DFT results

Q: What does r2SCAN meta-GGA give for a Ga atom (bonded to 4 O; 2.69 Å from the defect) at interstitial H (charge -1; as H on metal; nearest metals Ga at 1.8 Å, In at 1.9 Å, Ga at 2.7 Å, Zn at 3.0 Å and In at 3.1 Å) in a-InGaZnO<sub>4</sub> (remark: not checked against measurements; a learned potential made the glass; usually not the lowest form at this charge; without the cell's charged background, about 0.2 eV higher per unit of positive charge; with the core hole its sign may differ)?
A: The initial-state Ga 1s binding energy relative to the average for gallium in the defect-free film is -0.07 eV and the Ga 1s BE shift (initial state only, same atom, defective minus pristine) is -0.04 eV.

Q: What does r2SCAN meta-GGA give for a substitutional carbon impurity (CSi) in c-silicon (charge 0, Td symmetry, atom: the defect's C, with 4 Si as neighbours)?
A: The highest local vibrational mode (LVM) frequency with only this atom allowed to move is 553 cm^-1, the Einstein-oscillator wavenumber ν̃_E for one atom vibrating along its second-stiffest axis in an otherwise rigid lattice is 552 cm^-1 and the ν̃_E (softest axis, all other atoms fixed) is 547 cm^-1.

Task: estimate the rev-vdW-DF2//r²SCAN+rVV10 result for the removal of one surface atom as Cu(g) on H/Cu(110) with 2.8 H atoms nm⁻² adsorbed on the originally clean surface (0.72 nm² surface cell) (remark: not checked against measurements; an upper bound).
Answer: minimum removal energy over the sites sampled, any ligands coming from the surface 3.91 eV

Task: estimate the HSE06-D3(BJ)//r²SCAN+rVV10 result for the etch step (*N)2(*NH)SiF + HF(g) → (*N)2SiF2 + *NH2 (HF breaking the Si-N back bond (to *NH)) on amorphous Si<sub>3</sub>N<sub>4</sub> surface terminated with 4.3 NH<sub>2</sub> and 4.3 NH per nm² (at the Si atom initially bonded to one F (1.61 Å) and three N (1.70, 1.78, 1.82 Å), 1.70 Å bond cleaved, 1.16 nm² surface cell) (remark: one patch of a glass that a learned potential made; one site of one small amorphous model; the surface is metastable, as it has a lower form).
Answer: theoretical E<sub>g</sub> of the thin slab before reaction, surface states included 4.58 eV, position of the slab's highest filled level prior to reaction, with the vacuum level set to zero -5.38 eV and vacuum-referenced lowest unoccupied eigenvalue of the slab prior to the step -0.80 eV

Task: estimate the optB88-vdW//rev-vdW-DF2 result for CH<sub>3</sub>C(C)CH<sub>2</sub> adsorbed on the Al/Co termination of CoAl(110) (remark: the same calculation in rev-vdW-DF2 missed its lab check).
Answer: energy of formation from CH<sub>4</sub>(g) and H<sub>2</sub>(g) 3.48 eV

Q: What does B2GP-PLYP-D3(BJ)//ωB97X-D3(BJ) give for the gas-phase ion-pair formation e⁻ + Se(tBu)Cl → SeCl⁻ + tBu⁺ + e⁻ (remark: not checked against measurements)?
A: The thermodynamic threshold energy at 0 K is 6.86 eV.

Task: estimate the r²SCAN+rVV10 with PBEsol's Born charges and ε∞ result for rutile-type TiO<sub>2</sub> with 2 substitutional Sc on the Ti sublattice and 1 vacancy on the O sublattice per 8-formula-unit cell (most stable configuration found, (001)-oriented film, -2% in-plane biaxial strain, Imm2 symmetry, axes of the ideal rutile cell (a ≤ b), monodomain at 0 K and fixed strain) (remark: this method missed its lab check; undoped rutile TiO2 comes out much too soft).
Answer: average static permittivity ⟨ε<sub>s</sub>⟩ 37.1, static dielectric constant ε<sub>s</sub> normal to the film plane 41.9, static ε<sub>r</sub> (E ∥ a) 34.6, static dielectric constant along b 34.7 and ε<sub>c</sub>(0) 41.9

Q: What does HSE06 hybrid DFT give for K adatom on a freestanding 2H-WSe<sub>2</sub> monolayer (remark: a shallow level, mostly set by the cell's size; depends on the cell's size; such values missed their lab check)?
A: The (1+/0) thermodynamic transition level above the valence band edge is 1.66 eV, the (1+/0) thermodynamic transition level below the conduction band edge is 0.42 eV and the ε(+1/0) vs. vacuum is -3.82 eV.